transition-state theory on r²SCAN+rVV10 run on clean copper (111) surface, tris(tert-butoxy)(hydroxy)silane adsorbed on a full inhibitor layer of butanethiol (bound by BuSH → C4H9S* + ½ H2; 6.1 per nm²), A = 1.48 nm², P = 10 Pa (remark: not checked against measurements; with estimated vibrations) finished: common logarithm of the fraction of sites occupied by the intact molecule at equilibrium at 250 °C, disregarding reactions = -11.1
transition-state theory on r²SCAN+rVV10 run on amorphous SiO2 with 4.1 OH per 100 Å² of surface, bis(1-dimethylamino-2-propoxo)nickel adsorbed on a full inhibitor layer of (dimethylamino)trimethylsilane (bound by SiMe3(NMe2) + H* → SiC3H9* + C2H7N; 2.8 per nm²), less one molecule per cell,, A = 1.45 nm², P = 10 Pa (remark: not checked against measurements; one patch of a glass that a learned potential made; the slab has a lower form; with estimated vibrations) finished: common logarithm of the fraction of sites occupied by the intact molecule at equilibrium at 250 °C, disregarding reactions = -6.9
transition-state theory on r²SCAN+rVV10 run on bare amorphous HfO2, bis(ethylcyclopentadienyl)ruthenium adsorbed on a full inhibitor layer of aniline (bound by aniline → C6H6N* + H*; 1.7 per nm²), 1.19 nm² cell, gas at 10 Pa (remark: not checked against measurements; crowded by its periodic images; one patch of a glass that a learned potential made; with estimated vibrations) finished: common logarithm of the fraction of sites occupied by the intact molecule at equilibrium at 250 °C, disregarding reactions = -5.3
transition-state theory on r²SCAN+rVV10 run on clean tungsten (110) surface, (cyclopentadienyl)tris(dimethylamido)hafnium adsorbed on a full inhibitor layer of aniline (bound by aniline → C6H6N* + ½ H2; 2.7 per nm²), less one molecule per cell,, A = 1.48 nm², P = 10 Pa (remark: not checked against measurements; its electronic state is in doubt; with estimated vibrations) finished: common logarithm of the fraction of sites occupied by the intact molecule at equilibrium at 250 °C, disregarding reactions = -4.8
transition-state theory on optB88-vdW//r²SCAN+rVV10 run on bare TiN(100) slab, GaCl3 adsorbed on a full inhibitor layer of butanethiol (bound by BuSH → C4H9S* + ½ H2; 5.6 per nm²), A = 1.78 nm², P = 10 Pa (remark: not checked against measurements; the reference layer relaxed to a lower form; with estimated vibrations) finished: common logarithm of the fraction of sites occupied by the intact molecule at equilibrium at 250 °C, disregarding reactions = -8.5
transition-state theory on optB88-vdW//r²SCAN+rVV10 run on clean molybdenum (110) surface, bis(cyclopentadienyl)dimethylhafnium adsorbed, A = 1.12 nm², P = 10 Pa (remark: not checked against measurements; the adsorbed molecule has a nearly broken bond) finished: common logarithm of the fraction of sites occupied by the intact molecule at equilibrium at 250 °C, disregarding reactions = 0.0
transition-state theory on optB88-vdW//r²SCAN+rVV10 run on model of the native oxide film on cobalt, wurtzite CoO(0001) with bridging OH at a surface density of 5.7 nm⁻², tetrakis(dimethylamido)hafnium adsorbed on a full inhibitor layer of butylphosphonic acid (bound by BuPO3H2 → PC4H10O3* + H*; 2.8 per nm²), less one molecule per cell,, A = 1.40 nm², P = 10 Pa (remark: not checked against measurements; this method nearly closes the oxide's gap; with estimated vibrations) finished: common logarithm of the fraction of sites occupied by the intact molecule at equilibrium at 250 °C, disregarding reactions = -3.9
transition-state theory on optB88-vdW//r²SCAN+rVV10 run on clean cobalt (0001) surface, bis(ethylcyclopentadienyl)ruthenium adsorbed on a full inhibitor layer of bis(dimethylamino)dimethylsilane (bound by SiMe2(NMe2)2 → SiC6H17N2* + ½ H2; 0.7 per nm²), A = 1.47 nm², P = 10 Pa (remark: not checked against measurements; with estimated vibrations) finished: common logarithm of the fraction of sites occupied by the intact molecule at equilibrium at 250 °C, disregarding reactions = -3.8
transition-state theory on HSE06-D3(BJ)//r²SCAN+rVV10 run on non-crystalline Si3N4 with 4.3 surface NH2 and 4.3 surface NH per square nanometer, tetrakis(dimethylamido)hafnium adsorbed on a full inhibitor layer of 1,2-ethanedithiol (bound by ethanedithiol + NH2* → C2H5S2* + NH3; 3.4 per nm²), A = 1.16 nm², P = 10 Pa (remark: not checked against measurements; one patch of a glass that a learned potential made; the reference layer relaxed to a lower form; the slab has a lower form; with estimated vibrations) finished: common logarithm of the fraction of sites occupied by the intact molecule at equilibrium at 250 °C, disregarding reactions = -8.0
transition-state theory on r²SCAN+rVV10 run on amorphous Al2O3 with 7.2 OH per nm², MoOF4 adsorbed on a full inhibitor layer of acetylacetone (enol) (bound by Hacac + OH* → C5H7O2* + H2O; 3.6 per nm²), less one molecule per cell,, 1.11 nm² cell, gas at 10 Pa (remark: not checked against measurements; one patch of a glass that a learned potential made; the slab has a lower form; with estimated vibrations) finished: common logarithm of the fraction of sites occupied by the intact molecule at equilibrium at 400 °C, disregarding reactions = -4.4
transition-state theory on r²SCAN+rVV10 run on amorphous MoO3 with an OH density of 4.1 nm⁻², as a model of native Mo oxide, MoCl5 adsorbed on a full inhibitor layer of bis(dimethylamino)dimethylsilane (bound by SiMe2(NMe2)2 + H* → SiC4H12N* + C2H7N; 2.0 per nm²), A = 1.46 nm², P = 10 Pa (remark: not checked against measurements; a structure isn't fully relaxed; one patch of a glass that a learned potential made; with estimated vibrations) finished: common logarithm of the fraction of sites occupied by the intact molecule at equilibrium at 400 °C, disregarding reactions = -8.4
transition-state theory on r²SCAN+rVV10 run on clean ruthenium (0001) surface, dimethylbis(methylcyclopentadienyl)hafnium adsorbed on a full inhibitor layer of aniline (bound by aniline → C6H6N* + ½ H2; 1.9 per nm²), A = 1.57 nm², P = 10 Pa (remark: not checked against measurements; with estimated vibrations) finished: common logarithm of the fraction of sites occupied by the intact molecule at equilibrium at 250 °C, disregarding reactions = -5.4
transition-state theory on optB88-vdW//r²SCAN+rVV10 run on Si(100)(2×1) saturated with one OH/H pair per dimer (all OH on one side of the row), tricarbonyl(trimethylenemethane)ruthenium adsorbed, A = 1.18 nm², P = 10 Pa (remark: not checked against measurements) finished: common logarithm of the fraction of sites occupied by the intact molecule at equilibrium at 250 °C, disregarding reactions = -7.7
transition-state theory on optB88-vdW//r²SCAN+rVV10 run on amorphous RuO2 film on Ru(0001) bearing 3.8 OH/nm² (model of the native oxide on Ru), tetrakis(dimethylamido)hafnium adsorbed on a full inhibitor layer of pyridine (bound by pyridine → pyridine*; 1.9 per nm²), A = 1.57 nm², P = 10 Pa (remark: not checked against measurements; its electronic state is in doubt; one patch of a glass that a learned potential made; the reference layer relaxed to a lower form; with estimated vibrations) finished: common logarithm of the fraction of sites occupied by the intact molecule at equilibrium at 250 °C, disregarding reactions = -2.6